trigonal F6 Tl2 Zr1 (P$\bar{3}$m1, No. 164), (10$\bar{1}$0) slab, film 5.3 angstroms in thickness by DFT-HSE06 => mean distance to the nearest neighbour 2.181 Å, distance between the film's outermost nuclei 3.453 Å, shortest distance between two atoms 1.991 Å
Mo4 Nb4 W3, (110)-oriented slab, approximately 9 Å thick, indexed in the ordered unit cell, with Cr on the outermost W sites by HSEsol => computed band gap 0.00 eV
hexagonal Ca1 Cu6 Y2 (P6/mmm, No. 191), (10$\bar{1}$0) slab, film 6.3 angstroms in thickness by DFT-HSE06 (remark: doubtful) => work function 3.62 eV
tetragonal Pd2 Ta3 (I4/mmm, No. 139), point defect $\mathrm{Au_{Pd}}$, 5.56% Au-doped by DFT-r2SCAN => lattice constant a 3.282 Å, lattice constant c 15.54 Å, mean distance from the doped site to its 14 nearest neighbours 2.974 Å, change in volume per atom 0.312 %